compound, system, method, remark, result
GaP (F-43m) with Be on 3.12% of the Ga sites (7.7×10²⁰ cm⁻³), "periodic array of neutral dopants, at the undoped r2SCAN lattice, no spin-orbit coupling", HSE06 on r2SCAN geometries, not checked against measurements, number of free holes per dopant 1; calculated band gap of the undoped host 2.262 eV
GaAlAs2 (P-4m2) with Zn on 12.5% of the Ga sites (1.4×10²¹ cm⁻³), "ordered alloy, periodic array of neutral dopants, at the undoped r2SCAN lattice, no spin-orbit coupling", r²SCAN, not checked against measurements, number of free holes per dopant 1
ZnSe (F-43m) with Li on 3.12% of the Zn sites (6.9×10²⁰ cm⁻³), "periodic array of neutral dopants, at the undoped r2SCAN lattice, no spin-orbit coupling", HSE06 on r2SCAN geometries, not checked against measurements, number of free holes per dopant 1; calculated band gap of the undoped host 2.381 eV